Simulation summary

When Pd6La2B (Fm-3m) is calculated with DFT-r2SCAN, the net magnetization is 0.0 μB per atom.